Calculated properties

Formula; Symmetry; Theory; Lowest optical phonon frequency at Γ (imaginary shown as negative) [1/cm]
Ta2Mo; P4/nmm; r2SCAN; 73.72
Na₆S₂Se; #139; r2SCAN; 83.61